Calculated properties

r2SCAN+rVV10 run on beta-boron oxide finished: rigidity modulus = 171 GPa, Young's modulus E = 387 GPa; vs lab value: B2O3 (amorphous): shear modulus 6.9 GPa, Young's modulus 17.4 GPa (293 K)
r2SCAN+rVV10 run on Tl3AsS3 [#160] finished: rigidity modulus = 10 GPa, Young's modulus E = 26 GPa
r2SCAN meta-GGA run on TiWB2 [#38] finished: rigidity modulus = 240 GPa, Young's modulus E = 565 GPa
r2SCAN+rVV10 run on HoScO2Cl2 [#11] finished: rigidity modulus = 27.2 GPa, Young's modulus E = 68.5 GPa
r2SCAN meta-GGA run on Ir2B3 [C2/m] finished: rigidity modulus = 70 GPa, Young's modulus E = 192 GPa
r2SCAN meta-GGA run on Ac2AgIn [#123] finished: rigidity modulus = 20 GPa, Young's modulus E = 52 GPa
r2SCAN meta-GGA run on HfAuCd [P-62m] finished: rigidity modulus = 44 GPa, Young's modulus E = 119 GPa
r2SCAN meta-GGA run on LuPdGa [#189] finished: rigidity modulus = 30 GPa, Young's modulus E = 81 GPa
r2SCAN meta-GGA run on Fe23B3C3 [#160] finished: rigidity modulus = 78 GPa, Young's modulus E = 204 GPa
r2SCAN meta-GGA run on InIr3S6 [P2] finished: rigidity modulus = 76.8 GPa, Young's modulus E = 196 GPa
r2SCAN meta-GGA run on MgNiO3 [#148], no spin finished: rigidity modulus = 102 GPa, Young's modulus E = 258 GPa
r2SCAN meta-GGA run on CuTaS2 [#160] finished: rigidity modulus = 64 GPa, Young's modulus E = 165 GPa